## Cu$_{15}$Cd$_8$TiSn$_8$Te$_{16}$S$_{16}$ (P1)
HSE06 results
theoretical bandgap: 0.57 eV

## AuCd8In15Ge8As32 (I-4)
r2SCAN+rVV10 results
density ρ: 5.70 g/cc
E$_{compound}$ − E$_{competing}$ phases: 30 meV atom⁻¹
cohesive energy per atom: 3.09 eV/atom
DOS at E$_F$: 0.23 per eV per atom